Calculated properties

ordered Hf0.5Zr0.5O2 (P-4m2), biaxially strained by -3% in the (100) plane by MACE-MPA-0 (machine-learned potential) -> strain energy per atom 17.05 meV atom⁻¹, mean biaxial stress (tension positive) -8.325 GPa
Pd2Si (Fm-3m), +1.5% biaxial strain in the (001) plane by PET-OMat-S (machine-learned potential) -> strain energy per atom 3.448 meV atom⁻¹, mean biaxial stress (tension positive) 2.548 GPa
MnFeNi2 (I-4m2), +1.2% biaxial strain in the (001) plane by MEAM (force field) (remark: not the ground state) -> strain energy per atom 2.082 meV atom⁻¹, mean biaxial stress (tension positive) 2.320 GPa
CuPt-ordered GaP0.5As0.5, biaxially strained by -1.5% in the (11-20) plane by GFN1-xTB (tight binding) -> strain energy per atom 4.181 meV atom⁻¹, mean biaxial stress (tension positive) -1.954 GPa
BaCaTi2O6 (P4/mmm), -2% [001] uniaxial strain by rigid-ion Morse (force field) -> strain energy per atom 2.712 meV atom⁻¹, tension-positive uniaxial stress -3.691 GPa
Cs2AgYCl6 (Fm-3m), +1% biaxial strain in the (001) plane by LDA -> strain energy per atom 1.087 meV atom⁻¹, mean biaxial stress (tension positive) 0.595 GPa
ordered Ge0.25Si0.75 (P-4m2), biaxially strained by +3.6% in the (100) plane, cell otherwise fixed by PBEsol -> strain energy per atom 33.44 meV atom⁻¹, mean biaxial stress (tension positive) 6.710 GPa
ordered ZnSe0.5Te0.5 (R3m), +1% [0001] uniaxial strain by SevenNet-0 (machine-learned potential) -> strain energy per atom 0.533 meV atom⁻¹, tension-positive uniaxial stress 0.642 GPa
In2GaAlN4 (Pm), +1% [010] uniaxial strain by PET-OMat-S (machine-learned potential) -> strain energy per atom 0.886 meV atom⁻¹, tension-positive uniaxial stress 2.048 GPa
Cs2ZrF4Br2 (P4/mmm), under uniaxial strain of +2% in the [001] direction, other dimensions fixed by PBEsol -> strain energy per atom 0.568 meV atom⁻¹, tension-positive uniaxial stress 0.308 GPa
Ga2AlBP4 (Pm), biaxially strained by -4.5% in the (001) plane, cell otherwise fixed by PBEsol -> strain energy per atom 60.83 meV atom⁻¹, mean biaxial stress (tension positive) -13.30 GPa
InAlO3 (R3m), -1% biaxial strain in the (11-20) plane by AM05 -> strain energy per atom 2.024 meV atom⁻¹, mean biaxial stress (tension positive) -2.929 GPa